According to HSE, Pb4SSe2Te [C2/m] has a calculated electronic band gap of 0.81 eV.

At the MS-B86bl level, Mo3S5TaTe3 [Pm] (remark: doubtful: it includes the strain energy of another functional's geometry) shows an enthalpy of formation of -0.60 eV atom⁻¹.

At the r²SCAN level, Pd2Ge [P4/nmm] (+2.4% biaxial strain in the (001) plane) shows a density of states within about 0.2 eV of the Fermi energy of 0.200 states/eV per atom, an energy difference ΔE with respect to the unstrained lattice of 11.83 meV/atom and an average in-plane stress (tensile positive) of 4.865 GPa.

According to MS1, C2H7N3O2 [P-1] (at 4 GPa) has a conduction-band effective mass of 3.00 m_0.